DFT results

Within r²SCAN+U, Mn<sub>11</sub>Ta<sub>4</sub>O<sub>21</sub> (P-3c1) is found to have a D<sub>calc</sub> of 6.50 g cm⁻³ and an E<sub>compound</sub> − E<sub>competing</sub> phases of 12 meV atom⁻¹.
CuIn<sub>31</sub>P<sub>31</sub>I (R3m) was studied in r²SCAN+rVV10, where its D<sub>calc</sub> equals 4.78 g cm⁻³, its E<sub>compound</sub> − E<sub>competing</sub> phases equals 18 meV atom⁻¹ and its cohesive energy equals 3.42 eV/atom.
Within r2SCAN, InNb<sub>2</sub>O<sub>5</sub> (Pnma) is found to have a D<sub>calc</sub> of 4.67 g cm⁻³, an E<sub>compound</sub> − E<sub>competing</sub> phases of 88 meV atom⁻¹, a cohesive energy of 6.13 eV/atom and a N(E<sub>F</sub>) of 0.21 per eV per atom.
PbSc7In7SnF48 (P1) was studied in r²SCAN0, where its D<sub>calc</sub> equals 3.87 g cm⁻³.
Within r2SCAN, NaCoAl<sub>4</sub> (Pmma) is found to have a D<sub>calc</sub> of 3.09 g cm⁻³, an E<sub>compound</sub> − E<sub>competing</sub> phases of 104 meV atom⁻¹, a cohesive energy of 3.51 eV/atom and a N(E<sub>F</sub>) of 0.49 per eV per atom.
Within r²SCAN+rVV10, Ba<sub>2</sub>CuH<sub>5</sub> (Ama2) is found to have a D<sub>calc</sub> of 4.43 g cm⁻³, an E<sub>compound</sub> − E<sub>competing</sub> phases of -7 meV atom⁻¹ and a cohesive energy of 3.06 eV/atom.
ZnTiGeO<sub>5</sub> (Cc) (no spin) was studied in r2SCAN, where its D<sub>calc</sub> equals 5.47 g cm⁻³ and its cohesive energy equals 5.34 eV/atom.
Within r²SCAN+rVV10, Ca<sub>3</sub>Sn<sub>2</sub>Se<sub>5</sub> (I4/mmm) is found to have a D<sub>calc</sub> of 4.74 g cm⁻³, an E<sub>compound</sub> − E<sub>competing</sub> phases of 27 meV atom⁻¹ and a cohesive energy of 4.27 eV/atom.
NdSiTe (P4/nmm) was studied in r²SCAN+rVV10, where its D<sub>calc</sub> equals 6.28 g cm⁻³, its E<sub>compound</sub> − E<sub>competing</sub> phases equals 297 meV atom⁻¹ and its N(E<sub>F</sub>) equals 0.61 per eV per atom.
Within r²SCAN+rVV10, β-NaFeO2-type cadmium germanium nitride is found to have a D<sub>calc</sub> of 6.80 g cm⁻³, an E<sub>compound</sub> − E<sub>competing</sub> phases of -25 meV atom⁻¹ and a cohesive energy of 3.91 eV/atom.
zinc pyroarsenate (P-3) was studied in r²SCAN+rVV10, where its D<sub>calc</sub> equals 5.61 g cm⁻³, its E<sub>compound</sub> − E<sub>competing</sub> phases equals 165 meV atom⁻¹ and its cohesive energy equals 4.04 eV/atom.
CsCe<sub>12</sub>O<sub>24</sub> (P-3m1) was studied in r2SCAN, where its D<sub>calc</sub> equals 6.95 g cm⁻³, its E<sub>compound</sub> − E<sub>competing</sub> phases equals 3 meV atom⁻¹, its cohesive energy equals 6.77 eV/atom and its N(E<sub>F</sub>) equals 0.38 per eV per atom.